* tetragonal Pd5CuAl4 in P4/mmm: DFT-r2SCAN average Bader volume of Pd 20.5 Å³, average Bader volume of Cu 11.5 Å³, average Bader volume of Al 6.4 Å³
* tetragonal Ta4CuGe in I422: DFT-r2SCAN average Bader volume of Ta 16.6 Å³, average Bader volume of Cu 14.4 Å³, average Bader volume of Ge 17.1 Å³
* Tl3Pu2VS6 in C2/m: DFT-r2SCAN average Bader volume of Tl 29.5 Å³, average Bader volume of Pu 20.2 Å³, average Bader volume of V 11.0 Å³, average Bader volume of S 27.0 Å³
* Rb2KPaCl8 in P2/m: r2SCAN+rVV10 average Bader volume of Rb 28.7 Å³, average Bader volume of K 23.7 Å³, average Bader volume of Pa 17.6 Å³, average Bader volume of Cl 35.0 Å³
* monoclinic La3BiNTe in P21/m: r2SCAN+rVV10 average Bader volume of La 27.6 Å³, average Bader volume of Bi 53.5 Å³, average Bader volume of N 17.4 Å³, average Bader volume of Te 47.6 Å³
* trigonal Ba3Sr2Mg2Au4 in P-3m1: r2SCAN+rVV10 average Bader volume of Ba 30.2 Å³, average Bader volume of Sr 33.0 Å³, average Bader volume of Mg 13.3 Å³, average Bader volume of Au 49.0 Å³
* monoclinic Gd2SCl4 in C2/c: DFT-r2SCAN average Bader volume of Gd 16.2 Å³, average Bader volume of S 26.1 Å³, average Bader volume of Cl 27.2 Å³
* TiPt3Zn2 in P4/mmm: DFT-r2SCAN average Bader volume of Ti 9.5 Å³, average Bader volume of Pt 19.1 Å³, average Bader volume of Zn 10.3 Å³
* Y3O2N in Pnma: DFT-r2SCAN average Bader volume of Y 13.8 Å³, average Bader volume of O 13.5 Å³, average Bader volume of N 15.9 Å³
* CaIn4Ga2 in Cmmm: DFT-r2SCAN average Bader volume of Ca 16.7 Å³, average Bader volume of In 26.0 Å³, average Bader volume of Ga 26.1 Å³
* monoclinic CuTa2(P2O7)3 in P21/c: r2SCAN+U average Bader volume of Cu 8.8 Å³, average Bader volume of Ta 8.9 Å³, average Bader volume of P 2.8 Å³, average Bader volume of O 16.2 Å³
* trigonal BeTe in P-3m1: r2SCAN+rVV10 average Bader volume of Be 2.9 Å³, average Bader volume of Te 44.2 Å³